DFT results

Q: What does time-dependent LDA give for orthorhombic Tc4Rh3B4 (Fmmm)?
A: The energy loss at the strongest EEL peak by time-dependent density functional theory is 27.9 eV.